Computed values

formula & space group & system & functional & remark & result \\
\hline
cubic In$_{2}$O$_{3}$ (space group Ia-3) in which Cl replaces 2.08% of the O atoms (9.5×10²⁰ cm⁻³) & - & periodically repeated neutral dopants, lattice constants fixed at the undoped r2SCAN values, no SOC & HSE06 on r2SCAN geometries & not checked against measurements & dopant-induced VB edge shift (host-core reference) -0.035 eV; fraction of spectral weight preserved at the valence band edge 97 %; atom-projected weight of Cl at the valence band edge E$_{V}$ 0.7 %; CBM energy of the doped crystal relative to the pristine CBM, after alignment at the host cores -0.107 eV; CBM spectral weight 99 %; Cl contribution to the conduction band minimum 0.9 % \\
Rh(PF₃)⁻ formation by electron attachment to gas-phase RhCl(PF₃) with loss of a neutral chlorine atom & - & - & B2GP-PLYP-D3(BJ)//ωB97X-D3(BJ) & not checked against measurements; a ground state's spin is unsure & thermochemical onset at 0 K 1.31 eV \\
a C dangling bond (backed by three C, a C on a Si site of the top layer) near the interface of SiO2 on the polar faces of 4H-SiC (model 4) & - & 0.9 Å into the 4H-SiC from interface 1, the Si face, (0001), of 4H-SiC against SiO2, total charge +1, reaction: C-H + H in a bond of the channel → bare C + H2 & r2SCAN & one path at one site in one model; the bonds that change differ from those named; the reactants have a lower arrangement; only H's modes are counted; the same calculation in HSE06 missed its lab check & change in forward barrier height due to zero-point energy, for hydrogen -0.149 eV; ZPE(TS) − ZPE(initial state), D isotope -0.105 eV; ΔE$_{ZPE}$,rev (H) 0.052 eV; ΔZPE‡_rev (D) 0.037 eV; ΔE$_{ZPE}$ (reaction, H) -0.201 eV; ΔE$_{ZPE}$ (reaction, D) -0.142 eV \\
a-InGaZnO$_{4}$ (low density, 5.53 g/cc) & - & O atom (bonded to 2 In and 1 Zn at 1.84 to 2.14 Å), pristine, quenched model 3 & LAK on r2SCAN geometries & such values missed their lab check; a learned potential made the glass & ¹⁷O quadrupole coupling C_Q (eQV_zz/h) 4.61 MHz \\
SrNi$_{2}$As$_{2}$ & I4/mmm & r2SCAN-optimized geometry & r2SCAN + spin-orbit coupling + Boltzmann transport with a constant relaxation time & the same calculation in r2SCAN missed its lab check on Hall coefficients for a constant mean free path; so anisotropic that a polycrystal's value can lie far from the mean & weak-field ordinary Hall coefficient at 295 K with the magnetic field along the a axis 1.28 ×10⁻¹⁰ m³/C; ordinary Hall coefficient R$_{0}$ in the low-field limit (T = 295 K, H ∥ c, negative for electrons) -1.27 ×10⁻¹⁰ m³/C; directional mean of the ordinary Hall coefficient for ω$_{cτ}$ ≪ 1 at 295 K (R$_{H}$ < 0 for electrons) 0.432 ×10⁻¹⁰ m³/C \\
amorphous TiO$_{2}$ with 4.1 OH/nm² & - & reaction [C6H6N]* + MoCl5 → Cl* + [C6H6N]MoCl4 at a full inhibitor layer of aniline (bound by aniline + OH* → C6H6N* + H2O; 2.7 per nm²), less one molecule per cell,, surface cell area 1.46 nm², p = 10 Pa & transition-state theory on optB88-vdW//r2SCAN+rVV10 & not checked against measurements; from a constrained structure, not a true saddle; in the adsorbed product the ligand only bridges to the surface; one patch of a glass that a learned potential made; the products lie above the transition state; with estimated vibrations & log10 of the reverse rate constant in s⁻¹ at 400 °C 12.2 \\
tetragonal (P42/nmc) Hf0.5Zr0.5O2 with Si on 6.25% of the cation sites & - & clamped to the polar phase's (111) plane at 0% biaxial strain, in its own lowest orientation, one quasi-random Hf15Zr15Si2O64 cell & r2SCAN+rVV10 & the tetragonal cell is distorted, and is tetragonal only on average & ECN(Si) 4.0; average bond length l$_{av}$ of Si 1.674 Å; ECN(Hf) 6.2; average bond length l$_{av}$ of Hf 2.113 Å; ECN(Zr) 6.5; average bond length l$_{av}$ of Zr 2.142 Å \\
corundum (Al$_{2}$O$_{3}$) & - & v$_\text{Al}$, charge -2, spin 1/2, about C1 symmetry, nucleus: Al with 6 O at 1.86 to 1.94 Å, 1.89 Å from the atom with the most spin & DD-PBE0 on HSE06 geometries & the isotropic part lacks core polarization & ²⁷Al isotropic hyperfine coupling constant -20.1 MHz; b(²⁷Al) = (A$_{∥}$ − A$_{iso}$)/2 1.14 MHz \\